Task: estimate the HSE06 on r²SCAN geometries result for an H atom (neighbours Ga at 1.54 Å (which has 3 O), Ga at 2.08 Å (4 O); nearest O at 2.28 and 2.47 Å) at an O vacancy with one H 3.7 Å away (charge 0; as H on metal; the missing O was bonded to 3 Ga; the metals nearest to the vacant site are Ga at 1.7 Å, In at 2.2 Å, In at 2.3 Å, In at 3.0 Å and Ga at 3.4 Å) in amorphous In-Ga oxide (In:Ga = 1:2) (remark: a learned potential made the glass; this form is never the stable one in HSE06).
Answer: s-orbital spin population in the atom's PAW sphere 0.002 electrons

Task: estimate the r2SCAN result for an O atom (neighbours Ga at 1.79 Å (which has 3 O), In at 2.08 Å (5 O), In at 2.13 Å (6 O); 3.31 Å from the defect) at an O vacancy holding one H (charge 0; as H on metal; the missing O was bonded to 1 In, 1 Ga and 2 Zn; nearest metals Ga at 2.0 Å, In at 2.1 Å, Zn at 2.1 Å, Ga at 2.9 Å and Zn at 3.3 Å) in a-InGaZnO4 obtained at a quenching rate of 3 K ps⁻¹ (remark: a learned potential made the glass; this form is never the stable one in HSE06).
Answer: s-orbital spin population in the atom's PAW sphere 0.004 electrons and α minus β p-electron population in the atom's PAW sphere 0.049 electrons

Q: What does LAK on r²SCAN geometries give for a Ga atom (neighbours O at 1.81, 1.84, 1.85 and 1.87 Å; nearest metal Ga at 3.01 Å; 4.33 Å from the defect) at an O vacancy with one H 2.8 Å away (charge 0; as H on metal; the missing O was bonded to 1 In and 2 Ga; the metals nearest to the vacant site are Ga at 2.1 Å, In at 2.2 Å, Ga at 2.6 Å, In at 2.8 Å and Ga at 3.2 Å) in amorphous InGaO_x (In/Ga = 1/5) (remark: a learned potential made the glass; this form is never the stable one in HSE06)?
A: The s-orbital spin population in the atom's PAW sphere is 0.003 electrons, the α minus β p-electron population in the atom's PAW sphere is 0.003 electrons and the d spin density integrated over the atom's PAW sphere is 0.001 electrons.